{"formula": "CuAgZnSnS4", "sg": "I-4", "xc": "LDA", "remark": "doubtful: it includes the strain energy of another functional's geometry", "energy of mixing from Cu2ZnSnS4 and Ag2ZnSnS4 in the I-42m structure [meV/atom]": 0.388}